Calculated properties

When Ba1 H2 Pd1 [R-3m] is calculated with DFT-r2SCAN, the lowest optical phonon frequency at Γ (imaginary shown as negative) is 65.75 cm-1.
When O1 Po1 Sr2 [P4/nmm] (under +3% shear between [001] and [110]) is calculated with mBEEF, the ΔE vs. the undeformed cell is 1.161 meV per atom and the shearing stress (τ) is 0.436 GPa.
When Al1 Mo1 Pt6 [P4/mmm] is calculated with DFT-PBEsol, the average DOS within approximately ±0.2 eV of the Fermi level is 0.785 states/eV per atom, the G_VRH is 102.2 GPa, the Young's modulus E in the Hill approximation is 272.1 GPa, the single-crystal elastic constant C11 is 373.6 GPa, the single-crystal elastic constant C12 is 229.0 GPa and the single-crystal elastic constant C13 is 213.0 GPa.
When Ag1 Lu1 S3 Sr1 [Cmcm] is calculated with DD-RSH-CAM, the calculated band-gap energy is 3.16 eV.
We ran DFT-PBEsol on SrTiO3 [P21/m] and found that its lowest optical phonon frequency at Γ (imaginary shown as negative) is 60.90 cm-1, its average electronic part of the relative permittivity is 3.594 and its n∞ (orientational average) is 1.896. When SrTiO3 (Pm-3m) is measured, the electronic permittivity is 6.1 (from refractive index squared). When SrTiO3 (cubic perovskite, Pm-3m) is measured, the refractive index is 2.38 (single crystal, n0).
We ran DFT-HSE06 on Ca1 Cd1 F4 [I41/amd] and found that its calculated band-gap energy is 6.58 eV.
We ran ωB97X on Pb5 S6 Sn1 [C2/m] and found that its calculated band-gap energy is 4.53 eV.
We ran r2SCAN+rVV10 on Ag1 Ca1 Y1 Zn1 [F-43m] and found that its average DOS within approximately ±0.2 eV of the Fermi level is 0.668 states/eV per atom, its ħω_p (directional average) is 4.920 eV and its directionally averaged resistivity–mean free path product is 12.56 10⁻¹⁶ Ω m².
We ran DFT-r2SCAN on Ca1 Cd1 Y1 Zn1 [P4mm] and found that its average DOS within approximately ±0.2 eV of the Fermi level is 0.632 states/eV per atom, its average Fermi velocity is 4.799 10⁵ m/s, its ħω_p (directional average) is 4.449 eV, its basal-plane Drude plasma energy ħω_p is 4.924 eV, its Drude plasma energy ħω_p along the c axis is 3.299 eV and its directionally averaged resistivity–mean free path product is 14.20 10⁻¹⁶ Ω m².
When Be2 Cd3 S4 Se1 [R3m] is calculated with MACE-MPA-0 (machine-learned potential) (remark: without LO-TO splitting), the highest optical phonon frequency at Γ is 584 cm-1.
When BaMg3O4 [Pm-3m] is calculated with LDA (VWN) (remark: doubtful: the gap is so narrow that the bands may be crossed or inverted), the calculated band-gap energy is 0.08 eV.
When Al3 Ga1 P2 Sb2 [P-4m2] (-1% [001] uniaxial strain) is calculated with DFT-r2SCAN, the ΔE vs. the undeformed cell is 0.533 meV per atom and the stress along the uniaxial loading direction (positive for tension) is -0.690 GPa.
We ran r2SCAN+D3(BJ) on S5 Se1 Sn3 [P31m] and found that its orientationally averaged effective hole mass (harmonic average) is 1.371 m0.
When Ba3 La4 S9 [R3] is calculated with AM05 (remark: doubtful), the orientationally averaged effective hole mass (harmonic average) is 2.177 m0.
When B1 Cu3 Mg1 [Pm-3m] (in the unit cell of MgNi3B) is calculated with DFT-HSE06, the average DOS within approximately ±0.2 eV of the Fermi level is 0.206 states/eV per atom.
When Pt1 Ta1 [Cmcm] is calculated with TM, the volume is 16.4 A^3/atom.
We ran DFT-HSE06 on Mn3Ir [Pm-3m] and found that its net spin moment is 3.34 μB per atom.
When Ga4 Lu1 Ti2 [I4/mmm] (+3.6% [001] uniaxial strain) is calculated with vdW-DF2, the volume is 19.3 A^3/atom.
We ran DFT-PBEsol on Al1 Cl6 In2 Rb1 [R3] and found that its heat of formation is -1.34 eV/atom.
When Cs2ZrBr5I [I4mm] is calculated with DFT (LDA) (remark: doubtful), the electron band mass is 1.47 m0.
When Nb1 Ru2 Ti1 [P4/mmm] (under +3.6% shear between [100] and [001]) is calculated with DFT-r2SCAN, the average distance from each atom to its closest neighbor is 2.652 Å, the minimum first-shell coordination distance d_min of Ru is 2.652 Å and the maximum first-shell bond length around ruthenium is 2.743 Å.
When SnGe5 [Imm2] (+1.5% biaxial strain in the (010) plane) is calculated with DFT-PBEsol, the average DOS within approximately ±0.2 eV of the Fermi level is 0.050 states/eV per atom, the ΔE vs. the undeformed cell is 4.571 meV per atom and the average in-plane stress (tensile positive) is 1.921 GPa.
We ran DFT (LDA) on SiSe2 (silicon(IV) selenide) [Ibam] (under an applied pressure of 4 GPa) and found that its lowest optical phonon frequency at Γ (imaginary shown as negative) is 80.96 cm-1.
When PdAgO2 [Pmmm] is calculated with TM, the average DOS within approximately ±0.4 eV of the Fermi level is 0.410 states/eV per atom.